Calculated properties

Calculations on W5 cluster adsorbed on clean alpha-MoO3(010) (lowest form found, unreacted with the surface) with r²SCAN+rVV10 (remark: this method missed its lab check; may include a change of the surface itself; an atom lies within the surface; includes a change of depth between the clusters; a much lower form may have been missed; rests on an intact structure that is metastable against reacting with the surface) yield a fragmentation energy into adsorbed clusters of 3 and 2 atoms of -0.22 eV.